## amorphous Si3N4 with 4.3 NH2 and 4.3 NH per 100 Å² of surface, reaction N-H* + MoO2Cl2 → N-MoO2Cl* + HCl at a full inhibitor layer of butyltrihydroxysilane (bound by Si(nBu)(OH)3 + NH2* → SiC4H11O3* + NH3; 3.4 per nm²), less one molecule per cell,, 1.16 nm² cell
rev-vdW-DF2//r2SCAN+rVV10 results
remark: not checked against measurements; an unconfirmed saddle; its edge-sharing tetrahedra may be unusually reactive; one patch of a glass that a learned potential made; the reference layer relaxed to a lower form; the slab has a lower form
apparent activation energy relative to the separated reactants: -0.79 eV
E_a from the adsorbed state: 0.30 eV

## amorphous SiO2 with 4.1 OH/nm², reaction [CO2]H* + RuO4 → [CO2]ORuO2(OH)* at a full inhibitor layer of HCOOH (bound by HCOOH + OH* → CHO2* + H2O; 4.1 per nm²), less one molecule per cell,, 1.45 nm² cell
rev-vdW-DF2//r2SCAN+rVV10 results
remark: not checked against measurements; one patch of a glass that a learned potential made; the reference layer relaxed to a lower form; the slab has a lower form
apparent activation energy relative to the separated reactants: 0.28 eV
E_a from the adsorbed state: 0.77 eV
ΔE_rxn (separated reactants → adsorbed products): -1.36 eV

## amorphous HfO2 with 6.7 OH/nm², reaction O-[C3H9Si]* + HfCp(NMe2)3 → O-Hf(C5H5)(NMe2)2* + [C3H9Si]NMe2 (HfCp(NMe2)3 = (cyclopentadienyl)tris(dimethylamido)hafnium) at a full inhibitor layer of (dimethylamino)trimethylsilane (bound by SiMe3(NMe2) + H* → SiC3H9* + C2H7N; 2.5 per nm²), 1.19 nm² cell
rev-vdW-DF2//r2SCAN+rVV10 results
remark: not checked against measurements; a higher saddle may lie on the way; from a constrained structure, not a true saddle; one patch of a glass that a learned potential made; the true top may be higher
apparent activation energy relative to the separated reactants: 1.97 eV
E_a from the adsorbed state: 2.69 eV

## Hf2Si2O5N2 in the amorphous state, reaction Si-N + NH3 → Si-NH2 + H-N of one molecule with one Si-N bond, mean over 3 typical bonds
PBE0-D3(BJ) on r2SCAN+rVV10 geometries results
remark: barely checked against measurements; a learned potential made the glass; probably about 0.2 eV too low, to judge by coupled cluster on molecules; the search is unsure in glasses with a metal; at some sites the attacked bond doesn't fully break; at some sites a higher saddle may lie on the way
TS energy (relative to the isolated molecule and bare glass): 2.11 eV

## bare W(110), reaction HfCp(NMe2)3 → C11H22HfN3* + H* (by C-H scission; HfCp(NMe2)3 = (cyclopentadienyl)tris(dimethylamido)hafnium) at a full inhibitor layer of butyl(dimethylamino)dimethylsilane (bound by SiMe2(nBu)(NMe2) → SiC8H20N* + ½ H2; 2.0 per nm²), less one molecule per cell,, 1.48 nm² cell
r2SCAN+rVV10 results
remark: not checked against measurements; the top may be a constrained point on the way into the layer
apparent activation energy relative to the separated reactants: -0.65 eV
increase in TS energy caused by the inhibitor, relative to the uninhibited surface, each at its best site: 2.56 eV

## Cu2O(100) with bridging OH at an areal density of 5.6/nm², standing in for copper's native oxide, reaction O-H* + Ru(tmm)(CO)3 → O-Ru(CO)3(tmm·H)* (Ru(tmm)(CO)3 = tricarbonyl(trimethylenemethane)ruthenium) at a full inhibitor layer of butylphosphonic acid (bound by BuPO3H2 + OH* → PC4H10O3* + H2O; 5.6 per nm²), less one molecule per cell,, 1.43 nm² cell
HSE06-D3(BJ)//r2SCAN+rVV10 results
remark: not checked against measurements; from a constrained structure, not a true saddle; the reference layer relaxed to a lower form
apparent activation energy relative to the separated reactants: 4.98 eV
E_a from the adsorbed state: 5.58 eV
increase in TS energy caused by the inhibitor, relative to the uninhibited surface, each at its best site: 4.66 eV

## MgSiO3 in the amorphous state, reaction Si-O + H2O → Si-OH + H-O of one molecule with one Si-O bond, at one 1.62 Å bond picked as typical, with the attacked Si bonded to 4 O, and the leaving O to 2 Si at an angle of 122° to the bond
PBE0-D3(BJ) on r2SCAN+rVV10 geometries results
remark: barely checked against measurements; a learned potential made the glass; other bonds change too; probably about 0.2 eV too low, to judge by coupled cluster on molecules; the search is unsure in glasses with a metal; the highest of 2 saddles; the attacked bond doesn't fully break
TS energy (relative to the isolated molecule and bare glass): 0.90 eV

## pristine (100) surface of TiN, reaction [C5H7O2]* + Ru(chd)(CO)3 → [C5H7O2]Ru(chd)(CO)2* + CO (Ru(chd)(CO)3 = tricarbonyl(1,3-cyclohexadiene)ruthenium) at a full inhibitor layer of acetylacetone (enol) (bound by Hacac → C5H7O2* + ½ H2; 3.4 per nm²), less one molecule per cell,, 1.78 nm² cell
r2SCAN+rVV10 results
remark: not checked against measurements; from a constrained structure, not a true saddle
apparent activation energy relative to the separated reactants: 1.99 eV